Calculated properties

[r2SCAN meta-GGA] SrHfZrIr₂ intermetallic (space group I4̄m2): interband ε2 (0.5 eV) = 46, interband ε2 (0.75 eV) = 29, interband ε2 (1 eV) = 18, interband ε2 (1.25 eV) = 14, interband ε2 (1.5 eV) = 13, interband ε2 (2 eV) = 14
[r2SCAN meta-GGA] NaSr₃RuO₆ (sodium strontium ruthenium oxide) (space group R3̄c): largest spin moment within a sphere = 1.58 μB, mean spin splitting in the top 1 eV of filled states = 0.009 eV, mean spin splitting in the bottom 1 eV of empty states = 0.006 eV, best other order less best altermagnet = 8.5 meV per magnetic atom
[r2SCAN meta-GGA] HfRhPdIn intermetallic (space group F4̄3m): plasma frequency = 4.99 eV, rms Fermi velocity = 5.36 ×10⁵ m/s, resistivity times mean free path = 10.9 ×10⁻¹⁶ Ω m²
[r2SCAN meta-GGA] Ti₂AlSi₃ (titanium aluminum silicide) (space group Amm2): bulk modulus = 133 GPa